DFT results

Calculations on La2IrO5 (I4/m) (-1.6% biaxial strain in the (100) plane) with PBEsol yield a density of electronic states g(E) within roughly 0.4 eV on either side of the Fermi level of 0.550 states/eV per atom, an E(ε) − E(0) of 5.925 meV atom⁻¹ and a ⟨σ$_∥$⟩ (tension positive) of -4.117 GPa.
Calculations on Ga$_2$B$_4$N$_5$As (P3m1) with r2SCAN+rVV10 yield a density of electronic states g(E) within roughly 0.4 eV on either side of the Fermi level of 0.119 states/eV per atom.
Calculations on ordered Ni$_5$Se$_{0.5}$S$_{3.5}$ (P1) with r2SCAN yield a density of electronic states g(E) within roughly 0.4 eV on either side of the Fermi level of 0.517 states/eV per atom.
Calculations on Ti$_5$Co$_6$Ni (Immm) (at a pressure of 3 GPa) with MS-PBEl yield a density of electronic states g(E) within roughly 0.4 eV on either side of the Fermi level of 0.730 states/eV per atom.
Calculations on MgMnCu$_4$Zn$_2$ (P4/mmm) with AM05 yield a density of electronic states g(E) within roughly 0.4 eV on either side of the Fermi level of 0.370 states/eV per atom and a maximum local spin moment of 3.428 Bohr magnetons.
With v2-sregTM, we obtain for V$_4$GaB (P4/mcc) a density of electronic states g(E) within roughly 0.4 eV on either side of the Fermi level of 0.655 states/eV per atom.
With LDA, we obtain for Nb3HfO8 (Pmmm) a density of electronic states g(E) within roughly 0.4 eV on either side of the Fermi level of 0.464 states/eV per atom.
With LDA, we obtain for AgMoP2S6 (P2/c) a density of electronic states g(E) within roughly 0.4 eV on either side of the Fermi level of 0.197 states/eV per atom.